formula, symmetry, theory, remark, net moment [μB/atom]
BaMg2Si2, I4/mmm, r²SCAN, -, 0.0
Mg35Se, P-6m2, r²SCAN, -, 0.0
RuBe2H6, R-3, r2SCANh, -, 0.0
Tl2Ge2O5, C2, HSEsol, -, 0.0
CaSb2O4, P42/mbc, r2SCAN+rVV10, -, 0.0
Mg4Rh2AgAuSb4, I-4, r2SCAN+rVV10, -, 0.0
Ba31O30(OH)Br, I4mm, PBE0, -, 0.0
CrRhO3, R-3, r2SCAN+U, -, 0.0
Cu2WO4, I41/amd, r2SCAN+U+rVV10, -, 0.0
CuMg5Sn11TaO30, Cm, HSE06, -, 0.0
GdZr6NbO16, P1, r²SCAN, the magnetic order is undecided, 0.3
SrCaCuO2I2, P4nc, optB88-vdW, -, 0.0
ScTiCo2Si2, P21/m, r²SCAN, -, 0.0
Ca(OH)2, P-3m1, r²SCAN, -, 0.0
Ta2BeSi2, P4/mbm, r²SCAN, -, 0.0
Ba7Zn2In4Sn6Br2, R-3m, r2SCAN+rVV10, -, 0.0
Ni6Al2O9, P-31m, r2SCAN+U, -, 0.0
ScGaB, P-3m1, r²SCAN, -, 0.0
ThHf2O6, C2/m, r²SCAN, -, 0.0
WMo, Cmmm, r²SCAN, -, 0.0
GaCl3, P21/c, optB86b-vdW, -, 0.0
CuSeO4, Pnma, r2SCAN+U+rVV10, -, 0.0
RbLaThTiO6, P4/nmm, r²SCAN, -, 0.0
Hf3Pb2C2, P-3m1, r²SCAN, -, 0.0
Nb3Al2C2, P63/mmc, r²SCAN, -, 0.0
perovskite LaYO3, -, PBEsol, -, 0.0
alpha-CdSO4, -, r2SCAN+rVV10, -, 0.0
NiPd3Si4, Pmc21, r²SCAN, -, 0.0
half-Heusler ZrCoSn, -, r²SCAN, -, 0.0
CaSnN2, I-42d, r2SCAN+rVV10, -, 0.0
HfFe, Pm-3m, r²SCAN, -, 0.0
Ge4Se3S, Pmn21, HSE06, -, 0.0